Formula  Symmetry  Case  Functional  Result
hexagonal Al1 N1 Ti2  P6₃/mmc  interstitial vanadium diffusion  PBEsol on r²SCAN geometries  magnetic moment of V at the transition state 0 μB
orthorhombic Ni1 Si1  Pnma  substitutional vanadium on the silicon site  RPBE on r²SCAN geometries  local magnetic moment on V 1.55 μB